Crystal & System & Functional & Remark & Zn 2p3/2 binding energy (referenced to the vacuum level of the adsorbate-free surface, calibrated to one measured line) [eV] \\
\hline
hydroxylated wurtzite ZnO(0001), with 5.6 bridging OH per nm² & surface Zn atom (bonded to H and 3 O; 1.4 Å below the adsorbate-free surface's top heavy atom) beside reacted B2H6 (rearranged), coverage 0.92 per nm² & PBEsol ΔSCF on r2SCAN+rVV10 geometries & its lab check passed, but had no case like this; the slab has an unscreened polarization field; the slab's own field lowers the top's lines by roughly 0.2 eV against the substrate's; its calibration, in a metal, may not carry over; other products may be lower & 1024.46 \\
H-covered Ge(100)-p(2×1) with all dimers doubly occupied (one H per dimer Ge) & Zn atom (in C2H5Zn; bonded to C, and to Ge of the surface) of the adsorbed product of the step Ge-H* + ZnEt2 → Ge-ZnEt* + C2H6, 0.78 nm⁻² coverage & HSE06 ΔSCF on r2SCAN+rVV10 geometries & its lab check passed, but had no case like this; its calibration, in a metal, may not carry over; the product may have lower forms & 1027.10 \\
sphalerite-type ZnS(110) with one H$_{2}$S for each top-layer Zn, one third of them dissociated into SH and H & surface Zn atom (bonded to 3 S, and to Cl of the adsorbate; 2.1 Å below the adsorbate-free surface's top heavy atom) beside reacted HfCl4 (turned into Cl4H2HfS (with H2S from the slab, on S and Zn)), 0.82 nm⁻² coverage & HSE06 ΔSCF on r2SCAN+rVV10 geometries & its lab check passed, but had no case like this; the surface is metastable, as it has a lower form; its calibration, in a metal, may not carry over; other products may be lower & 1026.68 \\